Simulation summary

- Cd2Zn2S3Se (P3m1): PET-OMat-S (machine-learned potential) atomic volume 24.0 Å³ per atom
- VGe3 (#223), +2.4% uniaxial strain along [111]: PBEsol atomic volume 15.7 Å³ per atom
- W3RuCN3 (P3m1): PBEsol DOS within ~0.2 eV of EF 0.607 states/eV per atom
- ordered Hf0.5Zr0.5S2 (#164), +1.6% biaxial strain in the (0001) plane: MACE-MPA-0+D3(BJ) (machine-learned potential) atomic volume 22.3 Å³ per atom
- Zn3TlPAs2 (P-6m2), +1% biaxial strain in the (0001) plane: WC DOS within ~0.2 eV of EF 0.530 states/eV per atom
- Pb2ZrTiO6 (PZT 50/50) (#160): r2SCAN (remark: doubtful: it includes the strain energy of another functional's geometry) formation energy -2.66 eV atom⁻¹
- hcp iridium, -1% biaxial strain in the (0001) plane: PET-MAD-S 1.6 (machine-learned potential) min. optical phonon freq. at Γ (imag. as negative) 101.2 1/cm
- wurtzite boron phosphide, -3% uniaxial strain along [11-20]: HSE06 calculated energy band gap 1.36 eV [measured: unstrained BP (adamantine, F-43m): band gap = 2.0 eV (300 K)]
- FeCoPdNi (Pmmm), +1.2% shear strain between [001] and [100]: PBEsol ⟨dNN⟩ 2.525 Å, min. Ni–1NN distance 2.525 Å, maximum first-shell bond length around nickel 2.580 Å
- ZrMo3N4 (#12): r2SCAN (remark: doubtful: it includes the strain energy of another functional's geometry) formation energy -0.65 eV atom⁻¹
- Cu2AsBr (#156): PBE atomic volume 21.2 Å³ per atom
- YSc2AlN4 (#8), +0.75% biaxial strain in the (100) plane: r2SCAN orientationally averaged effective hole mass (harmonic average) 0.482 m0, strain energy per atom 1.593 meV atom⁻¹, mean in-plane normal stress in the tension-positive convention 3.184 GPa